{"formula": "one F atom on free-standing monolayer 1H-WS2 lacking two S atoms, one from each face and as near each other as possible", "xc": "transition-state theory on RPBE-D3(0) on r2SCAN+rVV10 geometries", "remark": "not checked against measurements; bonds of the sheet break open; only between two bound sites, not for getting free; rough, by a factor of ten or more; no tunnelling", "decadic logarithm of the rate coefficient in s⁻¹ for surmounting the through-sheet barrier from the landing site at 25 °C": -41.8, "decadic logarithm of the rate coefficient in s⁻¹ for surmounting the through-sheet barrier from the landing site at 400 °C": -11.4}